Computed values

We ran PET-MAD-S 1.6 (machine-learned potential) on neutral V_W (next to 3 Ge and 7 Si) in W₄GeSi₇ (Amm2) (36-atom cell, chemical potentials of the pure elements) and found that its defect formation energy is 2.78 eV. When neutral V_Sb in In₂PSb (R3m) (28-atom cell, chemical potentials of the pure elements) is calculated with PET-OMat-S (machine-learned potential), the defect formation energy is 1.28 eV. We ran LDA on neutral V_Mo in MoNbS₂Se₂ (P3m1) (24-atom cell, chemical potentials of the pure elements) (remark: doubtful: it includes the strain energy of another functional's geometry) and found that its defect formation energy is 5.56 eV. When a neutral Li vacancy in LiMgN (Pnma) (24-atom cell, from the pure elements) is calculated with PBEsol, the defect formation energy is 1.95 eV. We ran PBE on neutral Cᵢ in rock salt titanium monocarbide (supercell size: 32 atoms, chemical potential limit: Ti-rich) (remark: doubtful: it includes the strain energy of another functional's geometry) and found that its defect formation energy is 5.33 eV. When neutral Cᵢ in hexagonal zinc(II) selenide (supercell size: 36 atoms, chemical potential limit: Zn-rich) is calculated with AM05 (remark: doubtful: it includes the strain energy of another functional's geometry), the defect formation energy is 5.17 eV. We ran SevenNet-0 (machine-learned potential) on a neutral H interstitial in ZrN (P63/mmc) (36-atom cell, Zr-rich) and found that its defect formation energy is 0.62 eV. When neutral Sbᵢ in In₆As₅Sb (Pm) (24-atom cell, chemical potentials of the pure elements) is calculated with PBE (remark: doubtful), the defect formation energy is 2.78 eV.